Relaxed structures from a DFT study of these cases:
- tricarbonyl(cycloheptatriene)molybdenum adsorbed on a full inhibitor layer of acetylacetone (enol) (bound by Hacac → C5H7O2* + ½ H2; 3.4 per nm²) on bare TiN(100)
- the reaction Mo(cht)(CO)3 → Mo(cht)(CO)2* + CO* (Mo(cht)(CO)3 = tricarbonyl(cycloheptatriene)molybdenum) at a full inhibitor layer of acetylacetone (enol) (bound by Hacac → C5H7O2* + ½ H2; 3.4 per nm²) on bare TiN(100)
- the reaction Mo(cht)(CO)3 → C10H7MoO3* + H* (by C-H scission, on the surface's metal atoms; Mo(cht)(CO)3 = tricarbonyl(cycloheptatriene)molybdenum) at a full inhibitor layer of acetylacetone (enol) (bound by Hacac → C5H7O2* + ½ H2; 3.4 per nm²) on bare TiN(100)
- the reaction [C5H7O2]* + Mo(cht)(CO)3 → [C5H7O2]Mo(cht)(CO)2* + CO (Mo(cht)(CO)3 = tricarbonyl(cycloheptatriene)molybdenum) at a full inhibitor layer of acetylacetone (enol) (bound by Hacac → C5H7O2* + ½ H2; 3.4 per nm²) on bare TiN(100)
- tricarbonyl(cycloheptatriene)molybdenum adsorbed on a full inhibitor layer of acetylacetone (enol) (bound by Hacac → C5H7O2* + ½ H2; 3.4 per nm²), less one molecule per cell, on bare TiN(100)
- the reaction Mo(cht)(CO)3 → Mo(cht)(CO)2* + CO* (and then CO leaves to the gas; Mo(cht)(CO)3 = tricarbonyl(cycloheptatriene)molybdenum) at a full inhibitor layer of acetylacetone (enol) (bound by Hacac → C5H7O2* + ½ H2; 3.4 per nm²), less one molecule per cell, on bare TiN(100)
- the reaction [C5H7O2]* + Mo(cht)(CO)3 → [C5H7O2]Mo(cht)(CO)2* + CO (Mo(cht)(CO)3 = tricarbonyl(cycloheptatriene)molybdenum) at a full inhibitor layer of acetylacetone (enol) (bound by Hacac → C5H7O2* + ½ H2; 3.4 per nm²), less one molecule per cell, on bare TiN(100)
- the reaction Mo(cht)(CO)3 → C10H7MoO3* + H* (by C-H scission, on the surface's metal atoms; Mo(cht)(CO)3 = tricarbonyl(cycloheptatriene)molybdenum) at a full inhibitor layer of acetylacetone (enol) (bound by Hacac → C5H7O2* + ½ H2; 3.4 per nm²), less one molecule per cell, on bare TiN(100)

They can include metastable forms and reference structures, such as a clean host or a free molecule. Learned potentials proposed many of the starting structures, and made any amorphous part.

A slab (C40H50MoN80O15Ti80), relaxed in r2SCAN+rVV10 with the first 80 atoms held:
266
Lattice="13.3585 0 0 0 13.3585 0 0 0 30" pbc="T T F"
N 0 0 6
N 6.679 0 6
Ti 4.676 0.668 6
Ti 11.355 0.668 6
N 2.672 1.336 6
N 9.351 1.336 6
Ti 0.668 2.004 6
Ti 7.347 2.004 6
N 5.343 2.672 6
N 12.023 2.672 6
Ti 3.34 3.34 6
Ti 10.019 3.34 6
N 1.336 4.008 6
N 8.015 4.008 6
Ti 6.011 4.676 6
Ti 12.691 4.676 6
N 4.008 5.343 6
N 10.687 5.343 6
Ti 2.004 6.011 6
Ti 8.683 6.011 6
N 0 6.679 6
N 6.679 6.679 6
Ti 4.676 7.347 6
Ti 11.355 7.347 6
N 2.672 8.015 6
N 9.351 8.015 6
Ti 0.668 8.683 6
Ti 7.347 8.683 6
N 5.343 9.351 6
N 12.023 9.351 6
Ti 3.34 10.019 6
Ti 10.019 10.019 6
N 1.336 10.687 6
N 8.015 10.687 6
Ti 6.011 11.355 6
Ti 12.691 11.355 6
N 4.008 12.023 6
N 10.687 12.023 6
Ti 2.004 12.691 6
Ti 8.683 12.691 6
Ti 0 0 8.112
Ti 6.679 0 8.112
N 4.676 0.668 8.112
N 11.355 0.668 8.112
Ti 2.672 1.336 8.112
Ti 9.351 1.336 8.112
N 0.668 2.004 8.112
N 7.347 2.004 8.112
Ti 5.343 2.672 8.112
Ti 12.023 2.672 8.112
N 3.34 3.34 8.112
N 10.019 3.34 8.112
Ti 1.336 4.008 8.112
Ti 8.015 4.008 8.112
N 6.011 4.676 8.112
N 12.691 4.676 8.112
Ti 4.008 5.343 8.112
Ti 10.687 5.343 8.112
N 2.004 6.011 8.112
N 8.683 6.011 8.112
Ti 0 6.679 8.112
Ti 6.679 6.679 8.112
N 4.676 7.347 8.112
N 11.355 7.347 8.112
Ti 2.672 8.015 8.112
Ti 9.351 8.015 8.112
N 0.668 8.683 8.112
N 7.347 8.683 8.112
Ti 5.343 9.351 8.112
Ti 12.023 9.351 8.112
N 3.34 10.019 8.112
N 10.019 10.019 8.112
Ti 1.336 10.687 8.112
Ti 8.015 10.687 8.112
N 6.011 11.355 8.112
N 12.691 11.355 8.112
Ti 4.008 12.023 8.112
Ti 10.687 12.023 8.112
N 2.004 12.691 8.112
N 8.683 12.691 8.112
N -0.001 0.002 10.242
N 6.678 0.002 10.241
Ti 4.639 0.658 10.221
Ti 11.319 0.658 10.221
Ti 0.701 2.004 10.23
Ti 7.38 2.004 10.228
N 5.343 2.671 10.237
N 12.022 2.672 10.236
Ti 3.308 3.336 10.23
Ti 9.988 3.335 10.229
Ti 6.045 4.686 10.215
Ti 12.724 4.686 10.216
N 4.008 5.341 10.24
N 10.688 5.341 10.24
Ti 1.982 6.022 10.225
Ti 8.661 6.021 10.224
Ti 4.671 7.352 10.231
Ti 11.351 7.353 10.23
Ti 0.696 8.668 10.224
Ti 7.375 8.668 10.222
N 5.344 9.351 10.241
N 12.024 9.351 10.241
Ti 3.314 10.036 10.225
Ti 9.994 10.036 10.224
Ti 6.016 11.349 10.231
Ti 12.696 11.35 10.233
Ti 2.027 12.683 10.229
Ti 8.706 12.683 10.228
N 2.672 1.333 10.269
N 9.352 1.333 10.268
N 1.335 4.011 10.26
N 8.014 4.01 10.26
N 6.671 6.685 10.258
N 13.351 6.685 10.259
N 2.678 8.016 10.262
N 9.358 8.015 10.261
N 1.331 10.687 10.264
N 8.01 10.687 10.261
N 4.015 12.017 10.261
N 10.695 12.018 10.261
Ti 5.338 2.673 12.207
Ti 12.018 2.673 12.206
Ti 4.005 5.351 12.218
Ti 10.683 5.351 12.218
Ti 5.344 9.349 12.22
Ti 12.024 9.35 12.221
Ti 6.68 13.35 12.217
Ti 0 13.35 12.218
N 4.701 0.674 12.325
N 11.38 0.675 12.325
N 0.653 1.998 12.342
N 7.331 1.997 12.341
N 5.985 4.671 12.305
N 12.664 4.671 12.306
N 2.017 6.008 12.304
N 8.696 6.007 12.302
N 4.672 7.345 12.327
N 11.351 7.345 12.326
N 0.656 8.686 12.294
N 7.335 8.685 12.29
N 3.354 10.011 12.3
N 10.033 10.011 12.297
N 6.015 11.353 12.323
N 12.694 11.354 12.327
N 1.991 12.695 12.309
N 8.669 12.694 12.306
Ti 2.676 1.332 12.429
Ti 9.352 1.332 12.426
N 3.356 3.353 12.358
N 10.035 3.353 12.359
Ti 1.342 4.002 12.391
Ti 8.021 4.002 12.394
Ti 0.006 6.672 12.399
Ti 6.687 6.673 12.397
Ti 2.677 8.018 12.426
Ti 9.358 8.017 12.423
Ti 1.338 10.681 12.43
Ti 8.016 10.679 12.423
Ti 4.008 12.026 12.413
Ti 10.683 12.027 12.411
O 9.484 1.25 14.409
O 2.817 1.263 14.416
O 1.077 4.169 14.373
O 7.757 4.158 14.372
O 6.591 6.765 14.389
O 13.265 6.757 14.392
O 2.613 8.038 14.375
O 9.294 8.036 14.369
O 1.339 10.645 14.379
O 8.015 10.633 14.366
O 4.057 12 14.375
O 10.719 12.004 14.377
H 5.606 2.174 14.924
H 12.319 2.166 14.87
H 7.311 1.848 15.238
H 0.654 1.854 15.228
C 0.13 3.933 15.188
C 6.804 3.934 15.185
C 6.481 2.5 15.505
C 13.171 2.494 15.483
C 6.092 6.307 15.463
C 12.768 6.303 15.468
C 3.324 1.264 15.582
C 10.038 1.286 15.555
C 2.266 8.079 15.596
C 8.944 8.074 15.589
C 1.397 10.443 15.632
C 8.079 10.436 15.618
C 4.226 12.271 15.6
C 10.915 12.289 15.594
H 3.299 3.393 15.738
H 10.195 3.411 15.652
C 6.057 4.944 15.802
C 12.742 4.941 15.813
H 3.18 6.172 15.925
H 9.842 6.159 15.92
H 4.838 7.97 15.916
H 11.512 7.969 15.901
H 5.422 10.538 15.969
H 12.095 10.549 15.981
H 0.342 12.262 16.039
H 7.03 12.258 16.023
C 3.972 0.169 16.173
C 10.7 0.204 16.152
C 1.755 9.225 16.227
C 8.435 9.221 16.218
C 9.918 2.582 16.309
C 3.166 2.526 16.388
H 1.507 6.261 16.435
C 2.445 6.82 16.4
C 9.119 6.821 16.395
C 5.561 7.326 16.422
C 12.231 7.329 16.418
H 12.859 2.345 16.517
H 8.178 6.269 16.451
C 4.66 11.131 16.476
C 11.331 11.149 16.478
C 1.091 11.625 16.51
C 7.786 11.623 16.489
H 6.204 2.382 16.554
H 8.881 2.764 16.598
H 5.445 4.664 16.649
H 3.804 10.469 16.634
H 10.469 10.493 16.625
H 1.993 12.232 16.624
H 8.693 12.225 16.579
H 12.129 4.659 16.661
H 6.393 7.97 16.717
H 13.061 7.974 16.715
H 2.152 2.59 16.79
H 4.225 0.281 17.22
H 11.03 0.343 17.175
H 3.863 2.573 17.223
H 10.533 2.602 17.209
H 5.118 6.875 17.307
H 11.776 6.888 17.301
H 1.651 9.17 17.305
H 8.331 9.17 17.296
H 2.74 7.032 17.427
H 9.42 7.034 17.419
H 5.028 11.464 17.446
H 0.757 11.323 17.502
H 7.47 11.336 17.491
H 11.689 11.482 17.451
H 6.217 0.495 17.913
H 8.54 0.767 17.877
O 9.029 4.73 18.79
C 6.691 0.576 18.884
C 8.087 0.74 18.861
O 4.865 4.36 19.025
C 8.357 3.915 19.264
C 5.713 3.667 19.408
H 9.95 1.361 19.682
H 4.763 0.766 19.773
C 5.815 0.64 20.014
C 8.965 0.999 19.96
Mo 7.19 2.562 20.075
C 6.173 0.707 21.348
C 8.645 0.989 21.304
C 7.149 3.64 21.729
H 7.612 12.501 21.733
C 7.491 0.221 21.901
H 9.397 1.366 21.985
H 5.377 0.903 22.057
O 7.129 4.229 22.721
H 7.493 0.374 22.98

A slab (C40H50MoN80O15Ti80), relaxed in r2SCAN+rVV10 with the first 80 atoms held:
266
Lattice="13.3585 0 0 0 13.3585 0 0 0 30" pbc="T T F"
N 0 0 6
N 6.679 0 6
Ti 4.676 0.668 6
Ti 11.355 0.668 6
N 2.672 1.336 6
N 9.351 1.336 6
Ti 0.668 2.004 6
Ti 7.347 2.004 6
N 5.343 2.672 6
N 12.023 2.672 6
Ti 3.34 3.34 6
Ti 10.019 3.34 6
N 1.336 4.008 6
N 8.015 4.008 6
Ti 6.011 4.676 6
Ti 12.691 4.676 6
N 4.008 5.343 6
N 10.687 5.343 6
Ti 2.004 6.011 6
Ti 8.683 6.011 6
N 0 6.679 6
N 6.679 6.679 6
Ti 4.676 7.347 6
Ti 11.355 7.347 6
N 2.672 8.015 6
N 9.351 8.015 6
Ti 0.668 8.683 6
Ti 7.347 8.683 6
N 5.343 9.351 6
N 12.023 9.351 6
Ti 3.34 10.019 6
Ti 10.019 10.019 6
N 1.336 10.687 6
N 8.015 10.687 6
Ti 6.011 11.355 6
Ti 12.691 11.355 6
N 4.008 12.023 6
N 10.687 12.023 6
Ti 2.004 12.691 6
Ti 8.683 12.691 6
Ti 0 0 8.112
Ti 6.679 0 8.112
N 4.676 0.668 8.112
N 11.355 0.668 8.112
Ti 2.672 1.336 8.112
Ti 9.351 1.336 8.112
N 0.668 2.004 8.112
N 7.347 2.004 8.112
Ti 5.343 2.672 8.112
Ti 12.023 2.672 8.112
N 3.34 3.34 8.112
N 10.019 3.34 8.112
Ti 1.336 4.008 8.112
Ti 8.015 4.008 8.112
N 6.011 4.676 8.112
N 12.691 4.676 8.112
Ti 4.008 5.343 8.112
Ti 10.687 5.343 8.112
N 2.004 6.011 8.112
N 8.683 6.011 8.112
Ti 0 6.679 8.112
Ti 6.679 6.679 8.112
N 4.676 7.347 8.112
N 11.355 7.347 8.112
Ti 2.672 8.015 8.112
Ti 9.351 8.015 8.112
N 0.668 8.683 8.112
N 7.347 8.683 8.112
Ti 5.343 9.351 8.112
Ti 12.023 9.351 8.112
N 3.34 10.019 8.112
N 10.019 10.019 8.112
Ti 1.336 10.687 8.112
Ti 8.015 10.687 8.112
N 6.011 11.355 8.112
N 12.691 11.355 8.112
Ti 4.008 12.023 8.112
Ti 10.687 12.023 8.112
N 2.004 12.691 8.112
N 8.683 12.691 8.112
N -0.001 0.002 10.242
N 6.678 0.002 10.241
Ti 4.639 0.657 10.221
Ti 11.319 0.657 10.221
Ti 0.701 2.004 10.23
Ti 7.38 2.004 10.228
N 5.343 2.672 10.237
N 12.022 2.671 10.237
Ti 3.308 3.336 10.23
Ti 9.988 3.335 10.229
Ti 6.045 4.686 10.215
Ti 12.725 4.686 10.215
N 4.008 5.341 10.24
N 10.688 5.341 10.24
Ti 1.981 6.022 10.225
Ti 8.661 6.021 10.223
Ti 4.671 7.352 10.23
Ti 11.351 7.352 10.23
Ti 0.696 8.668 10.224
Ti 7.375 8.668 10.222
N 5.344 9.351 10.241
N 12.024 9.351 10.241
Ti 3.313 10.037 10.225
Ti 9.994 10.036 10.224
Ti 6.017 11.349 10.232
Ti 12.697 11.35 10.234
Ti 2.027 12.683 10.23
Ti 8.706 12.683 10.228
N 2.672 1.333 10.269
N 9.352 1.333 10.268
N 1.336 4.011 10.26
N 8.015 4.01 10.26
N 6.671 6.685 10.257
N 13.351 6.685 10.258
N 2.678 8.016 10.262
N 9.358 8.015 10.261
N 1.33 10.687 10.264
N 8.01 10.687 10.262
N 4.015 12.017 10.262
N 10.694 12.017 10.261
Ti 5.339 2.674 12.207
Ti 12.018 2.673 12.206
Ti 4.005 5.351 12.219
Ti 10.684 5.351 12.219
Ti 5.344 9.349 12.22
Ti 12.024 9.35 12.221
Ti 6.68 13.35 12.217
Ti 0 13.351 12.219
N 4.701 0.675 12.325
N 11.379 0.675 12.326
N 0.652 1.998 12.342
N 7.331 1.997 12.34
N 5.985 4.672 12.305
N 12.664 4.671 12.306
N 2.018 6.008 12.303
N 8.697 6.007 12.301
N 4.672 7.345 12.326
N 11.351 7.345 12.325
N 0.656 8.686 12.294
N 7.335 8.685 12.289
N 3.354 10.011 12.3
N 10.033 10.011 12.297
N 6.015 11.353 12.324
N 12.694 11.354 12.328
N 1.991 12.695 12.31
N 8.669 12.694 12.307
Ti 2.676 1.332 12.428
Ti 9.351 1.332 12.426
N 3.357 3.353 12.359
N 10.035 3.352 12.359
Ti 1.342 4.002 12.392
Ti 8.021 4.002 12.393
Ti 0.006 6.673 12.4
Ti 6.687 6.674 12.397
Ti 2.678 8.018 12.426
Ti 9.359 8.016 12.422
Ti 1.337 10.681 12.431
Ti 8.016 10.678 12.425
Ti 4.006 12.026 12.413
Ti 10.683 12.026 12.411
O 2.818 1.264 14.416
O 9.484 1.251 14.411
O 1.078 4.171 14.372
O 7.758 4.16 14.369
O 6.589 6.771 14.388
O 13.263 6.76 14.392
O 2.617 8.037 14.372
O 9.299 8.027 14.366
O 1.341 10.642 14.381
O 8.019 10.625 14.369
O 4.056 12.001 14.376
O 10.718 12.005 14.377
H 5.628 2.163 14.905
H 12.334 2.164 14.88
H 0.668 1.86 15.245
C 0.136 3.937 15.194
C 6.804 3.936 15.181
H 7.325 1.854 15.261
C 6.485 2.503 15.504
C 13.181 2.498 15.495
C 6.095 6.31 15.463
C 12.775 6.309 15.474
C 3.336 1.271 15.577
C 10.046 1.291 15.553
H 10.212 3.414 15.644
C 2.281 8.08 15.596
C 8.96 8.065 15.589
C 1.414 10.445 15.633
C 8.097 10.429 15.621
C 4.237 12.278 15.598
C 10.925 12.294 15.591
H 3.351 3.4 15.721
C 6.055 4.946 15.796
C 12.751 4.946 15.821
H 3.219 6.188 15.936
H 9.899 6.176 15.941
H 4.859 7.983 15.937
H 11.534 7.984 15.918
H 5.44 10.551 15.964
H 12.119 10.563 15.972
H 0.371 12.272 16.039
H 7.062 12.259 16.027
C 10.713 0.211 16.147
C 3.989 0.18 16.167
C 1.778 9.228 16.229
C 8.46 9.215 16.221
C 9.931 2.589 16.304
C 3.19 2.54 16.374
H 1.533 6.243 16.399
H 8.211 6.228 16.388
C 2.461 6.82 16.396
C 9.135 6.809 16.39
C 5.579 7.328 16.433
C 12.25 7.336 16.428
H 6.184 2.39 16.547
H 12.867 2.353 16.529
C 4.68 11.143 16.475
C 11.353 11.158 16.473
C 1.114 11.628 16.512
C 7.81 11.616 16.495
H 8.895 2.777 16.592
H 5.449 4.667 16.647
H 3.827 10.478 16.64
H 10.496 10.494 16.622
H 2.02 12.227 16.631
H 8.722 12.21 16.593
H 12.146 4.666 16.675
H 6.42 7.961 16.726
H 13.087 7.974 16.723
H 2.171 2.628 16.758
H 4.254 0.296 17.211
H 11.052 0.353 17.167
H 3.875 2.579 17.22
H 10.546 2.608 17.203
H 5.139 6.875 17.318
H 11.796 6.897 17.314
H 1.682 9.177 17.307
H 8.366 9.167 17.299
H 2.725 7.028 17.433
H 9.382 7.016 17.43
H 5.053 11.48 17.441
H 11.712 11.492 17.445
H 0.774 11.327 17.502
H 7.487 11.327 17.494
H 6.254 0.515 17.894
H 8.58 0.77 17.884
C 6.718 0.586 18.871
C 8.116 0.74 18.862
O 9.107 4.73 18.862
O 4.931 4.383 19.005
C 8.419 3.916 19.315
C 5.768 3.681 19.394
H 4.784 0.788 19.74
H 9.975 1.34 19.708
C 5.831 0.651 19.992
C 8.984 0.985 19.973
Mo 7.223 2.56 20.082
C 6.177 0.709 21.329
C 8.65 0.969 21.314
C 7.156 3.618 21.748
H 7.596 12.487 21.719
C 7.483 0.207 21.893
H 5.376 0.909 22.03
H 9.4 1.333 22.006
O 7.121 4.19 22.749
H 7.475 0.353 22.973

A slab (C35H43MoN80O13Ti80), relaxed in r2SCAN+rVV10 with the first 80 atoms held:
252
Lattice="13.3585 0 0 0 13.3585 0 0 0 30" pbc="T T F"
N 0 0 6
N 6.679 0 6
Ti 4.676 0.668 6
Ti 11.355 0.668 6
N 2.672 1.336 6
N 9.351 1.336 6
Ti 0.668 2.004 6
Ti 7.347 2.004 6
N 5.343 2.672 6
N 12.023 2.672 6
Ti 3.34 3.34 6
Ti 10.019 3.34 6
N 1.336 4.008 6
N 8.015 4.008 6
Ti 6.011 4.676 6
Ti 12.691 4.676 6
N 4.008 5.343 6
N 10.687 5.343 6
Ti 2.004 6.011 6
Ti 8.683 6.011 6
N 0 6.679 6
N 6.679 6.679 6
Ti 4.676 7.347 6
Ti 11.355 7.347 6
N 2.672 8.015 6
N 9.351 8.015 6
Ti 0.668 8.683 6
Ti 7.347 8.683 6
N 5.343 9.351 6
N 12.023 9.351 6
Ti 3.34 10.019 6
Ti 10.019 10.019 6
N 1.336 10.687 6
N 8.015 10.687 6
Ti 6.011 11.355 6
Ti 12.691 11.355 6
N 4.008 12.023 6
N 10.687 12.023 6
Ti 2.004 12.691 6
Ti 8.683 12.691 6
Ti 0 0 8.112
Ti 6.679 0 8.112
N 4.676 0.668 8.112
N 11.355 0.668 8.112
Ti 2.672 1.336 8.112
Ti 9.351 1.336 8.112
N 0.668 2.004 8.112
N 7.347 2.004 8.112
Ti 5.343 2.672 8.112
Ti 12.023 2.672 8.112
N 3.34 3.34 8.112
N 10.019 3.34 8.112
Ti 1.336 4.008 8.112
Ti 8.015 4.008 8.112
N 6.011 4.676 8.112
N 12.691 4.676 8.112
Ti 4.008 5.343 8.112
Ti 10.687 5.343 8.112
N 2.004 6.011 8.112
N 8.683 6.011 8.112
Ti 0 6.679 8.112
Ti 6.679 6.679 8.112
N 4.676 7.347 8.112
N 11.355 7.347 8.112
Ti 2.672 8.015 8.112
Ti 9.351 8.015 8.112
N 0.668 8.683 8.112
N 7.347 8.683 8.112
Ti 5.343 9.351 8.112
Ti 12.023 9.351 8.112
N 3.34 10.019 8.112
N 10.019 10.019 8.112
Ti 1.336 10.687 8.112
Ti 8.015 10.687 8.112
N 6.011 11.355 8.112
N 12.691 11.355 8.112
Ti 4.008 12.023 8.112
Ti 10.687 12.023 8.112
N 2.004 12.691 8.112
N 8.683 12.691 8.112
N 0.003 0.003 10.236
Ti 4.648 0.661 10.219
Ti 11.321 0.654 10.214
Ti 0.701 2.008 10.222
Ti 7.381 2.004 10.225
N 5.346 2.675 10.237
N 12.024 2.67 10.232
Ti 3.31 3.338 10.219
Ti 9.989 3.326 10.224
Ti 6.045 4.695 10.225
Ti 12.723 4.687 10.211
N 4.008 5.348 10.245
N 10.687 5.338 10.237
Ti 1.983 6.027 10.235
Ti 8.665 6.012 10.218
Ti 11.362 7.348 10.225
N 9.351 8.014 10.24
Ti 7.337 8.65 10.236
Ti 0.695 8.672 10.231
N 12.029 9.35 10.233
Ti 3.332 10.023 10.248
Ti 10.015 10.029 10.208
N 8.005 10.685 10.239
Ti 5.979 11.342 10.241
Ti 12.693 11.352 10.223
N 10.692 12.017 10.25
Ti 2.039 12.682 10.225
Ti 8.71 12.705 10.217
N 6.678 13.356 10.247
N 2.675 1.335 10.26
N 9.354 1.334 10.268
N 1.336 4.015 10.258
N 8.015 4.006 10.255
N 6.668 6.679 10.272
N 13.354 6.687 10.26
Ti 4.665 7.373 10.254
N 2.674 8.019 10.284
N 5.34 9.35 10.254
N 1.335 10.689 10.26
N 4.011 12.018 10.27
Ti 5.345 2.678 12.203
Ti 12.019 2.675 12.199
Ti 10.685 5.347 12.212
Ti 3.999 5.357 12.219
Ti 12.023 9.352 12.215
Ti 8.015 10.688 12.215
Ti 6.687 13.354 12.228
Ti 13.356 13.355 12.209
N 4.704 0.683 12.319
N 11.387 0.667 12.315
N 0.652 1.999 12.331
N 7.337 1.986 12.336
N 10.045 3.346 12.341
N 3.357 3.361 12.337
N 5.991 4.657 12.33
N 12.664 4.668 12.3
N 2.011 6.013 12.33
N 8.703 6.007 12.313
N 11.337 7.349 12.328
Ti 9.357 8.016 12.289
N 0.641 8.694 12.313
N 7.355 8.688 12.336
Ti 5.342 9.34 12.325
N 3.342 10.019 12.321
N 10.014 10.008 12.301
N 12.686 11.357 12.314
N 1.993 12.712 12.294
N 8.669 12.68 12.317
Ti 2.67 1.343 12.406
Ti 9.375 1.312 12.435
Ti 1.338 4.006 12.382
Ti 8.043 3.985 12.376
Ti 6.696 6.657 12.414
Ti 13.35 6.666 12.39
N 4.663 7.334 12.36
Ti 1.337 10.705 12.404
N 6.037 11.36 12.355
Ti 4.015 12.04 12.43
Ti 10.682 12.008 12.394
Ti 2.635 8.033 12.468
O 1.311 10.823 14.337
O 10.653 11.935 14.341
O 9.608 1.227 14.426
O 2.799 1.367 14.365
O 7.976 3.963 14.379
O 1.076 4.107 14.379
O 6.689 6.487 14.431
O 13.142 6.676 14.412
O 3.999 12.095 14.412
O 2.407 8.124 14.46
O 9.339 8.189 14.498
O 5.522 9.312 14.518
H 5.887 1.964 15.001
H 12.362 1.977 14.96
C 0.108 3.811 15.15
H 4.147 6.775 15.062
H 7.586 1.578 15.23
H 0.742 1.761 15.183
C 7.115 3.683 15.262
C 6.06 5.92 15.376
C 12.538 6.124 15.376
C 8.732 8.701 15.367
C 6.288 9.282 15.411
C 3.352 1.437 15.511
C 13.246 2.359 15.488
H 3.603 3.554 15.505
C 10.061 1.155 15.612
C 6.794 2.244 15.553
C 1.873 8.219 15.611
C 1.199 10.64 15.585
C 10.839 12.139 15.578
O 7.626 12.285 15.561
C 4.04 12.398 15.637
C 12.6 4.759 15.699
H 9.97 3.28 15.836
H 12.066 10.414 15.821
C 6.344 4.655 15.905
H 1.981 6.09 15.91
C 4.826 6.578 15.896
H 11.783 8.042 15.959
C 7.716 11.228 16.027
H 0.037 12.396 15.963
H 10.625 6.709 16.129
C 10.628 0.013 16.198
C 3.911 0.342 16.157
C 3.309 2.769 16.207
C 11.673 6.998 16.247
C 1.359 9.392 16.189
H 3.879 10.352 16.212
H 5.046 7.554 16.33
H 10.419 10.257 16.419
C 11.272 10.937 16.358
C 0.885 11.862 16.399
H 1.732 12.55 16.357
C 9.937 2.392 16.466
H 2.289 3.002 16.518
H 11.926 4.417 16.474
C 1.856 6.997 16.497
H 6.551 2.088 16.606
H 13.035 2.222 16.55
H 4.333 5.952 16.634
C 4.245 11.289 16.623
H 5.688 4.307 16.69
Mo 7.639 9.404 16.772
H 5.312 11.176 16.824
H 8.974 2.391 16.983
H 3.957 2.786 17.082
H 0.92 6.947 17.052
H 10.896 0.089 17.246
H 4.182 0.472 17.199
H 10.716 2.43 17.227
H 2.655 7.066 17.239
H 1.098 9.324 17.239
H 11.93 6.871 17.302
H 11.61 11.18 17.365
H 0.674 11.626 17.442
H 3.744 11.503 17.569
H 8.722 6.717 17.976
H 6.38 6.857 18.096
H 10.272 8.494 18.104
C 8.325 7.674 18.293
C 6.916 7.76 18.359
H 5.071 8.812 18.357
C 9.271 8.727 18.451
C 6.124 8.921 18.601
H 9.866 10.722 18.764
C 9.039 10.03 18.853
C 6.539 10.178 18.998
H 5.787 10.957 19.014
C 7.854 10.492 19.655
H 7.925 11.572 19.788
H 7.889 10.051 20.662
